fragmentation of surface-bound CH₃NH into surface-bound CH₃ and NH on the (001) face of beta-Mo₂N terminated by molybdenum and nitrogen; RPBE//rev-vdW-DF2 (remark: not checked against measurements); reaction energy at infinite separation of the adsorbed species -0.30 eV
adsorbed CHCHCCCH on the Si-terminated (011) facet of IrSi (axes chosen so that b < a < c); rev-vdW-DF2; nearest-neighbour C_ads–Si_surf distance 1.84 Å; nearest-neighbour C_ads–Ir_surf distance 2.07 Å; maximum C–H bond distance in the adsorbate 1.10 Å; longest C-C bond length in the adsorbate 1.43 Å